Simulation summary

formula; symmetry; experiment; functional; calculated direct band gap [eV]
LiNbO3-type ZnSnO₃; R3c; band gap = 3.4 eV; hybrid DFT (HSE06); 3.15